Computed values

Task: estimate the r2SCAN result for CuGeTb (P6_3/mmc, No. 194) (spin polarization neglected).
Answer: theoretical density 8.53 g/cm^3 and density of states at the Fermi level 0.265 per eV per atom

Task: estimate the r2SCAN result for YCu3Ga4O12 (Im-3).
Answer: theoretical density 6.44 g/cm^3 and cohesive energy per atom 4.82 eV/atom